DFT results

With DD-RSH-CAM, we obtain for the Ar interstitial in α-aluminium oxide (space group R-3c) (remark: this charge state isn't settled) a r_min(Ar–Al), charge state q = +3 of 2.15 Å, a r_min(Ar–O), charge state q = 0 of 2.17 Å and a r_min(Ar–Al), charge state q = -2 of 2.02 Å. With PBE0-D3(BJ), we obtain for gaseous AlH2(dmap) (dmap: 1-dimethylamino-2-propoxide) a distance from the Al center to the coordinated N atom of 2.053 Å, a distance from the Al center to the coordinated O atom of 1.752 Å, a distance from the Al center to the coordinated H atom of 1.595 Å, a net atomic charge of the central Al (IAO analysis) of 0.86 e and a q(Al) from Bader analysis, central atom of 2.36 e. Calculations on Ir5Mg2GeB2 (space group P4/mbm) (relaxed using the r2SCAN functional) with r2SCAN+SOC + Boltzmann transport with a constant mean free path (remark: not checked against measurements) yield an orbital magnetoresistance with the field perpendicular to the current (three-axis average, field × mean free path = 100 T nm) of 4.4 %, an orbital magnetoresistance with the field perpendicular to the current (three-axis average, field × mean free path = 1000 T nm) of 120 %, an ordinary (orbital) longitudinal magnetoresistance averaged over three axes at a field–mean-free-path product of 100 T nm of 2.1 % and an ordinary (orbital) longitudinal magnetoresistance averaged over three axes at a field–mean-free-path product of 1000 T nm of 35 %. With PBE0-D3(BJ)//ωB97X-D3(BJ), we obtain for gaseous TiClBr3 (name: tribromochlorotitanium) (remark: not checked against measurements) an AIE of 10.24 eV, an E(neutral) − E(anion) with both at the neutral equilibrium geometry of 2.45 eV, an AEA of 2.94 eV and a VDE of the anion of 3.28 eV. Calculations on the reaction Ti(N(CH3)2)2* + H* → Ti(N(CH3)2)* + HN(CH3)2* on Si-terminated C54-TiSi2(111) with optB88-vdW//rev-vdW-DF2 (remark: the same calculation in rev-vdW-DF2 missed its lab check; the saddle is only one stage's, and another may be higher; DFT didn't follow the whole path) yield a reaction barrier referenced to the separately adsorbed reactants of 1.09 eV. With ωB97M-V//ωB97X-D3(BJ), we obtain for the gas-phase dissociation SiCl3(dmp)⁺ → SiCl3⁺ + dmp (dmp: 3-dimethylaminopropyl) (remark: not checked against measurements) a reaction energy for dissociation at 0 K of 4.05 eV. Calculations on the third transition state in the aqueous cleavage of the Si-O bond of Si(OH)2F-OSi(OH)3 (a cluster model of SiO2) by H2O2 (keeping its O-O bond) (3 further explicit waters, etchant at 1 mol/L, associative path; at this point: Si-O breaks) with B3LYP-D4/C-PCM yield a Si(central)–O(leaving) bond length of 2.246 Å and an absolute value of the imaginary frequency of 134 1/cm. With transition-state theory on RPBE//r2SCAN+rVV10, we obtain for the reaction O-H* + AlEt3 → O-AlEt2* + C2H6 (first ligand exchange) on hydroxylated monoclinic HfO2(-111), with 2.3 terminal OH and 2.3 bridging OH per nm² (1.31 nm² cell) (remark: r2SCAN+rVV10 missed its lab check on barriers; other bonds change too) a log10 of the surface reaction rate constant in s⁻¹, starting from the adsorbed state, at 100 °C of 8.1, a log10 of the surface reaction rate constant in s⁻¹, starting from the adsorbed state, at 200 °C of 9.0, a log10 of the surface reaction rate constant in s⁻¹, starting from the adsorbed state, at 300 °C of 9.6 and a log10 of the surface reaction rate constant in s⁻¹, starting from the adsorbed state, at 400 °C of 10.1.